Simulation summary

* gas-phase reaction Rh(Me-amd)(CO)₂ + Si₂H₆ → Rh(Me-amd)(SiH₃)₂(CO)₂, Me-amd: N,N'-dimethylacetamidinate: ωB97X-D3(BJ) Hirshfeld partial charge on the Rh atom of the first reactant 0.22 e, reacting Si–Si bond distance in reactant 2 2.33 Å, second-reactant Si–Si Mayer bond order for the bond that reacts 0.95, Si Hirshfeld charge (reaction site, second reactant) 0.2 e
* gas-phase oxidative addition RhCp(CO) + PH3 → RhH(PH2)Cp(CO): ωB97X-D3(BJ) Hirshfeld partial charge on the Rh atom of the first reactant 0.22 e, reacting P-H bond distance in reactant 2 1.42 Å, second-reactant Mayer bond order for the P–H bond that undergoes reaction 0.98, Hirshfeld (stockholder) charge of phosphorus in the second reactant 0.02 e
* vapor-phase reaction of the amidinate Rh(Me-amd)(CO)₂ with CH₃OH yielding RhH(Me-amd)(CH₃O)(CO)₂, Me-amd: N,N'-dimethylacetamidinate: ωB97X-D3(BJ) Hirshfeld partial charge on the Rh atom of the first reactant 0.22 e, reacting O-H bond distance in reactant 2 0.96 Å, second-reactant Mayer bond order for the O–H bond that undergoes reaction 0.98, Hirshfeld (stockholder) charge of oxygen in the second reactant -0.26 e